Al(111) (clean surface), ordered monolayer of the amine C4H11N (R-NH2 → RNH2*, R = butyl), packing density 4.84 molecules/nm², 1 per supercell
functional: r2SCAN+rVV10 on rev-vdW-DF2 geometries
remark: not checked against measurements
WF of the uncoated surface: 4.21 eV

clean RuO$_2$(110) surface, ordered monolayer of the phosphonic acid C8H19O3P (R-PO(OH)2 → RPO3H* + H*, R = octyl, H* on a surface anion), packing density 3.4 molecules/nm², 2 per supercell
functional: rev-vdW-DF2
remark: not checked against measurements; r2SCAN+rVV10's magnetism here may be an artefact
WF of the uncoated surface: 5.68 eV

bare β-Mo2N(001), ordered monolayer of the phosphonic acid C18H39O3P (R-PO(OH)2 → RPO3H* + ½ H2, R = octadecyl), 3.69 molecules per nm², 2 per cell
functional: rev-vdW-DF2
remark: not checked against measurements; r2SCAN+rVV10's magnetism here may be an artefact
WF of the uncoated surface: 4.13 eV

bare tetragonal W2N(001), of the β-Mo2N type, ordered monolayer of the thiol C12H26S (R-SH → RS* + ½ H2, R = dodecyl), 3.64 molecules per nm², 2 per cell
functional: rev-vdW-DF2
remark: not checked against measurements
WF of the uncoated surface: 4.23 eV

Ir(111) (clean surface), ordered monolayer of the thiol C11H22S (R-SH → RS* + ½ H2, R = undec-10-enyl), packing density 5.24 molecules/nm², 1 per supercell
functional: rev-vdW-DF2
remark: not checked against measurements
WF of the uncoated surface: 5.79 eV

Ag(111) (clean surface), ordered monolayer of the carboxylic acid C12H24O2 (R-COOH → RCOO* + ½ H2, R = undecyl), packing density 5.56 molecules/nm², 2 per supercell
functional: optB88-vdW on rev-vdW-DF2 geometries
remark: not checked against measurements; noisy by about 0.05 eV
WF of the uncoated surface: 4.79 eV

Ti(0001) (clean surface), ordered monolayer of the phosphonic acid C18H39O3P (R-PO(OH)2 → RPO3H* + ½ H2, R = octadecyl), packing density 3.37 molecules/nm², 1 per supercell
functional: r2SCAN+rVV10 on rev-vdW-DF2 geometries
remark: not checked against measurements; r2SCAN+rVV10's magnetism here may be an artefact
WF of the uncoated surface: 4.62 eV

Pd(111) (clean surface), ordered monolayer of the carboxylic acid C19H38O2 (R-COOH → RCOO* + ½ H2, R = octadecyl), packing density 3.81 molecules/nm², 1 per supercell
functional: optB88-vdW on rev-vdW-DF2 geometries
remark: not checked against measurements; r2SCAN+rVV10's magnetism here may be an artefact; noisy by about 0.05 eV
WF of the uncoated surface: 5.58 eV